First-principles data

With DFT-PBEsol, we obtain for the (100) surface plane of AgCuAl (P21/m) (8.2 Å slab) a work function of 4.17 eV.
Calculations on Mo_Ta in Ta2Pd (Fmmm) (site fraction 1/18) with DFT-r2SCAN yield a density of states within about 0.4 eV of the Fermi level of 0.704 states/eV per atom.
Calculations on Ga2SeSTe (Cc) with DFT-r2SCAN yield a median energy of the optical transitions of 5.384 eV.
Calculations on Cr (Pm-3n) with DFT-r2SCAN yield a density of states within about 0.4 eV of the Fermi level of 0.693 states/eV per atom.
With DFT-PBEsol, we obtain for ordered KHgAs0.5Sb0.5 (P3m1) a formation energy of -0.35 eV per atom.
Calculations on Pt_Ir in A15 Nb3Ir (doped with 12.5% platinum) with DFT-r2SCAN yield a density of states within about 0.4 eV of the Fermi level of 0.733 states/eV per atom.
With vdW-DF-C09, we obtain for the (11-20) surface of Zr4Sb2AsP (P-3m1) (5.7 Å film) a work function of 3.89 eV.
With DFT-r2SCAN, we obtain for Y2CoNi3Ga4 (P-4m2) a lattice constant a of 4.023 Å and a lattice constant c of 9.813 Å.